First-principles data

At the BLYP+D3(BJ) level, Mg8Si3GeO16 (Pm) (remark: doubtful: it includes the strain energy of another functional's geometry) shows a mixing energy relative to Mg2SiO4 and Mg2GeO4 in the Pnma structure of 3.418 meV/atom.